crystal, symmetry, method, remark, mean electron effective mass [electron masses]
GeGaBiSe, P3m1, BLYP+D3, doubtful: it relaxed to a cell whose proportions differ from the given one's by over 8%, 0.18